| Formula | Space group | System | Method | Result | experiment |
|---|---|---|---|---|---|
| rutile O$_{2}$Sn | - | - | r2SCAN meta-GGA | mass per unit volume 6.868 g/cm3; average nearest-neighbor distance 2.062 Å; unit-cell parameter a 4.766 Å; lattice constant c 3.208 Å; avg. NN distance at the Sn site (6 neighbors) 2.067 Å | density 6950 kg/m³ (tetragonal, 293 K), a = 4.72, c = 3.17 Å |
| NbMo3Se2Te6 | Imm2 | - | rVV10 | mass per unit volume 7.038 g/cm3; average nearest-neighbor distance 2.713 Å; unit-cell parameter a 3.572 Å; b 27.98 Å; lattice constant c 6.159 Å; avg. NN distance at the Nb site (6 neighbors) 2.811 Å | - |
| Ga$_{2}$N$_{5}$Sc$_{2}$Y | I4mm, No. 107 | - | DFT (PBEsol) | mass per unit volume 5.643 g/cm3; average nearest-neighbor distance 2.103 Å; unit-cell parameter a 3.161 Å; lattice constant c 22.87 Å; avg. NN distance at the Ga site (6 neighbors) 2.258 Å | - |
| senarmontite (O$_{3}$Sb$_{2}$) | - | +0.5% isotropic strain within the (001) plane | r2SCAN+D3(BJ) | mass per unit volume 5.688 g/cm3; average nearest-neighbor distance 1.987 Å; shortest Sb–neighbor distance in the first coordination shell 1.987 Å; longest Sb bond length in the first coordination shell 1.988 Å; ε$_{⊥}$ (normal to the (001) plane) -0.295 % | unstrained O3Sb2 (senarmontite, Fd-3m): density 5.5 g/cm³ (specific gravity of mineral) |
| WNbSi2 | Pmc21 | - | r2SCAN meta-GGA | mass per unit volume 9.380 g/cm3; average nearest-neighbor distance 2.514 Å; unit-cell parameter a 4.070 Å; b 4.816 Å; lattice constant c 6.013 Å; avg. NN distance at the Nb site (7 neighbors) 2.607 Å | - |
| TaFe | Cmmm | - | DFT (PBEsol) | mass per unit volume 13.83 g/cm3; unit-cell parameter a 3.307 Å; b 4.343 Å; avg. NN distance at the Ta site (14 neighbors) 2.829 Å | - |
| SeTeW | P$\bar{3}$m1, No. 164 | - | PBE+D3(BJ) | mass per unit volume 9.825 g/cm3; average nearest-neighbor distance 2.604 Å; unit-cell parameter a 3.388 Å; lattice constant c 13.27 Å; avg. NN distance at the W site (6 neighbors) 2.632 Å | - |
| C$_{2}$PbSi | P3m1, No. 156 | P3m1 site ordering, fraction of unlike pairs = 12% | DFT (PBE) | mass per unit volume 7.456 g/cm3; average nearest-neighbor distance 2.031 Å; unit-cell parameter a 3.419 Å; lattice constant c 22.82 Å | - |
| In$_{3}$N$_{4}$Sc | P3m1, No. 156 | - | DFT (PBEsol) | mass per unit volume 6.104 g/cm3; average nearest-neighbor distance 2.131 Å; unit-cell parameter a 3.535 Å; lattice constant c 11.20 Å; avg. NN distance at the Sc site (4 neighbors) 2.104 Å | - |
| GeO$_{8}$Pb$_{2}$Si | Pmmm, No. 47 | - | DFT (PBE) | mass per unit volume 7.627 g/cm3; average nearest-neighbor distance 1.921 Å; unit-cell parameter a 3.124 Å; b 6.608 Å; lattice constant c 6.782 Å; avg. NN distance at the Pb site (6 neighbors) 2.175 Å | - |
| Al$_{2}$In$_{2}$NSb$_{3}$ | Pmm2, No. 25 | - | DFT (PBE) | mass per unit volume 5.192 g/cm3; average nearest-neighbor distance 2.422 Å; unit-cell parameter a 4.030 Å; b 8.745 Å; lattice constant c 6.015 Å; avg. NN distance at the N site (4 neighbors) 2.196 Å | - |
| Co$_{4}$GeSi | P$\bar{6}$m2, No. 187 | - | DFT (PBE) | mass per unit volume 8.373 g/cm3; average nearest-neighbor distance 2.327 Å; unit-cell parameter a 3.944 Å; lattice constant c 4.953 Å; mean first-shell distance at the Co site 2.523 Å | - |
| NiSi2 | Fm-3m | - | DFT (PBEsol) | mass per unit volume 4.874 g/cm3; average nearest-neighbor distance 2.334 Å; unit-cell parameter a 5.389 Å; avg. NN distance at the Ni site (8 neighbors) 2.334 Å | density 4.83 g/cm³, a = 5.395 Å (fluorite) |
| MgHgZnO3 | P3m1 | - | DFT (PBEsol) | mass per unit volume 7.009 g/cm3; average nearest-neighbor distance 1.996 Å; unit-cell parameter a 3.301 Å; lattice constant c 8.493 Å; avg. NN distance at the Hg site (4 neighbors) 2.235 Å | - |
| Ag$_{4}$Li$_{2}$S$_{3}$ | P$\bar{3}$m1, No. 164 | - | PBE+D3(BJ) | mass per unit volume 5.800 g/cm3; average nearest-neighbor distance 2.537 Å; unit-cell parameter a 3.994 Å; lattice constant c 11.22 Å; avg. NN distance at the S site (6 neighbors) 2.539 Å | - |
| Pb2HfGeSi2N8 | Cm | - | DFT (PBEsol) | mass per unit volume 8.368 g/cm3; average nearest-neighbor distance 1.893 Å; unit-cell parameter a 10.45 Å; b 6.269 Å; lattice constant c 6.180 Å; lattice angle β of the conventional cell 125.2 degrees | - |
| Ti3Sb | Pm-3n | -2% uniaxial strain along [110] | DFT (PBE) | mass per unit volume 6.213 g/cm3; average nearest-neighbor distance 2.682 Å; shortest Ti–neighbor distance in the first coordination shell 2.605 Å; longest Ti bond length in the first coordination shell 3.263 Å; average Poisson strain 0.863 % | - |
| AlTaW | P$\bar{6}$m2, No. 187 | - | DFT (PBEsol) | mass per unit volume 13.11 g/cm3; average nearest-neighbor distance 2.673 Å; unit-cell parameter a 4.607 Å; lattice constant c 2.700 Å; avg. NN distance at the Ta site (11 neighbors) 2.844 Å | - |
| CaCrMoO6 | P312 | - | DFT (PBEsol) | mass per unit volume 4.311 g/cm3; average nearest-neighbor distance 1.949 Å; unit-cell parameter a 5.043 Å; lattice constant c 4.966 Å; avg. NN distance at the Cr site (6 neighbors) 1.894 Å | - |
| Ga$_{2}$Ru$_{3}$Sb$_{2}$ | C2/m, No. 12 | - | DFT (PBE) | mass per unit volume 8.536 g/cm3; average nearest-neighbor distance 2.577 Å; unit-cell parameter a 12.60 Å; b 4.072 Å; lattice constant c 5.515 Å; lattice angle β of the conventional cell 109.4 degrees | - |
| C$_{2}$HfSi | P6$_{3}$mc, No. 186 | - | DFT (PBE) | mass per unit volume 7.195 g/cm3; average nearest-neighbor distance 1.959 Å; unit-cell parameter a 3.368 Å; lattice constant c 10.84 Å; avg. NN distance at the Hf site (4 neighbors) 2.131 Å | - |
| Al2InN3 | P-3m1 | - | DFT-LDA | mass per unit volume 6.140 g/cm3; average nearest-neighbor distance 2.098 Å; unit-cell parameter a 2.981 Å; lattice constant c 14.81 Å; avg. NN distance at the Al site (6 neighbors) 2.063 Å | - |
| Se | P3$_{2}$21, No. 154 | - | r2SCAN+D3(BJ) | mass per unit volume 4.606 g/cm3; average nearest-neighbor distance 2.352 Å; unit-cell parameter a 7.803 Å; lattice constant c 4.859 Å; avg. NN distance at the Se site (2 neighbors) 2.352 Å | Se (phase not stated): density 4.81 g/cm³ (printed as specific gravity) |
| Ba$_{2}$O$_{6}$RuZr | Fm$\bar{3}$m, No. 225 | pressure: 1.5 GPa | DFT (PBEsol) | mass per unit volume 6.992 g/cm3; average nearest-neighbor distance 2.169 Å; avg. NN distance at the Ba site (12 neighbors) 2.870 Å | - |